First-principles data

compound	symmetry	case	method	remark	result
tetragonal HfZrTi2N4 (hafnium zirconium titanium nitride)	I-4m2	point defect V(Ti)⁰ (site 2 of 2), 32-atom cell	DFT-PBEsol	-	density of states within about 0.4 eV of the Fermi level 0.357 states/eV per atom
lautite (CuAsS)	Pnma	neutral Cu-on-As antisite, 24-atom cell, from the pure elements	DFT-PBEsol	-	formation energy 0.78 eV
orthorhombic Li2GaAlO4 (lithium gallium aluminum oxide)	C222_1	-	DFT-HSE06	-	computed widest gap near the Fermi level 5.776 eV; computed gap between filled and empty levels 5.776 eV
β-silicon nitride	P6_3/m	point defect S(N) (site 1 of 2), 1 in 24	DFT-PBE	doubtful: it includes the strain energy of another functional's geometry	substitution energy 5.57 eV
orthorhombic CsO (cesium peroxide)	Immm	(010) facet, 9.5 Å film	DFT-r2SCAN	-	electron affinity 0.79 eV
monoclinic WMoTe4 (tungsten molybdenum telluride)	Cm	-	r2SCAN+D3(BJ)	-	lattice constant a 14.31 Å; lattice constant b 3.542 Å; lattice constant c 6.136 Å; density 8.525 g/cm³; mean distance to the nearest neighbour 2.718 Å; β of the conventional cell 98.23 °
In2AlGaO6	R3	-	DFT-r2SCAN	doubtful: it includes the strain energy of another functional's geometry	energy of mixing from InAlO3 and InGaO3 in the R32 structure -1.222 meV/atom
monoclinic SnSi3 (tin silicide)	C2/m	(110) facet, 7.7 Å film, hydrogen-capped	DFT-PBEsol	-	surface energy relative to the bulk and H2 molecules 0.262 J/m²
tetragonal Cs2AgInBrCl5	I4mm	-	DFT-PBEsol	-	volume 28.7 Å³/atom
orthorhombic LaCu4Ni intermetallic	Cmmm	-	optB86b-vdW	-	density of states within about 0.4 eV of the Fermi level 0.546 states/eV per atom; energy of mixing from LaNi5 and LaCu5 in the P6/mmm structure -19.21 meV/atom
monoclinic TiSnPt2S2Se6	Cm	-	rev-vdW-DF2	-	density 6.730 g/cm³; mean distance to the nearest neighbour 2.475 Å; lattice constant a 24.23 Å; lattice constant b 3.677 Å; lattice constant c 6.260 Å; β of the conventional cell 104.4 °
rhombohedral LiSbSn2O6	R3	-	MACE-MPA-0 (machine-learned potential)	-	bulk modulus 86 GPa
monoclinic Li2ScAg2 intermetallic	C2/m	point defect Li(Ag)⁰, 30-atom cell, from the pure elements	DFT-PBEsol	-	formation energy 0.71 eV
cubic Mg3MnNi2 intermetallic	Fd-3m	point defect Cr(Mn), 1 in 4	PET-OMat-S (machine-learned potential)	-	substitution energy 0.67 eV
α-germanium nitride	-	-	HSE06@PBE	-	computed widest gap near the Fermi level 3.512 eV; computed gap between filled and empty levels 3.512 eV
hexagonal VNbN2 (vanadium niobium nitride)	P-6m2	(11-20) facet, 8.5 Å film	DFT-PBEsol	-	work function 4.04 eV
trigonal Sn2Ge3Si7	P3m1	point defect Bi(Sn) (next to 4 Si), 1 in 6	DFT-PBEsol	-	density of states within about 0.4 eV of the Fermi level 0.203 states/eV per atom
Sn2Ge3Se2S3	Cm	-	SevenNet-l3i5 (machine-learned potential)	-	bulk modulus 22 GPa
Mg3CdI8 (magnesium cadmium iodide)	-	nanosheet	DFT-PBE	-	ionization energy 6.42 eV
SnGeSe2	P21/m	sheet, 1 layer	rev-vdW-DF2	-	formation energy -0.22 eV/atom
rhombohedral ZrTaCN	R3m	point defect H(i)⁰, 28-atom cell	DFT-PBE	-	density of states within about 0.4 eV of the Fermi level 0.301 states/eV per atom
cubic PtInGa intermetallic	F-43m	point defect Pd(Pt), 1 in 8	PET-OMat-S (machine-learned potential)	-	substitution energy 0.26 eV
B1 aluminum nitride	-	(110) facet, 7.2 Å film	DFT (LDA)	doubtful: it includes the strain energy of another functional's geometry	surface energy 3.83 J/m2
orthorhombic MoB4 (molybdenum tetraboride)	Immm	-	MACE-MPA-0 (machine-learned potential)	-	bulk modulus 273 GPa